Simulation summary

Within DFT-LDA, substitutional Pb on the Si site in Mn5Si3-type Si3Zr5 [P6_3/mcm] (Pb doping level: 8.33%) is found to have a mean density of states in a window of roughly ±0.4 eV centred on E_F of 0.559 states/eV per atom.

Within AM05, substitutional La on the Nb site in D022 niobium trialuminide (site fraction 1/9) (remark: doubtful: it includes the strain energy of another functional's geometry) is found to have an energy of substitution of 2.5 eV.

The (010) surface plane of CdHg2Se3 [Cc] (slab thickness = 19.5 Å) was studied in HSE, where its calculated bandgap energy equals 0.9 eV.

Substitutional Mg on the Co site in CoGeTi [P31m] (site fraction 1/9) was studied in r²SCAN (remark: doubtful: the cells may be in different spin or electronic states, so their differences needn't come from the stated change), where its energy of substitution equals 0.5 eV.

The (010) surface of Ge3Se4 [C2/m] (7.4 Å film) was studied in GGA-PBEsol, where its ionization potential (IP) equals 4.9 eV.

Within vdW-DF-C09, a (001) film of Ru2Co3 (about 13 Å thick ({110} on the underlying cubic axes), with Pd for the outermost Ru) is found to have a net magnetic moment μ of 1.0 μB per atom.

Ni substituting for Pd (next to 2 Cr, 8 Pd and 2 Zn) in CrPd6Zn [Pmmm] (1 in 24) was studied in BEEF-vdW (remark: doubtful: it includes the strain energy of another functional's geometry), where its energy of substitution equals 0.3 eV.

The (100) surface plane of Ag2BaGaGe [P4/nmm] (slab thickness = 6.8 Å) was studied in r²SCAN, where its calculated bandgap energy equals 0.0 eV.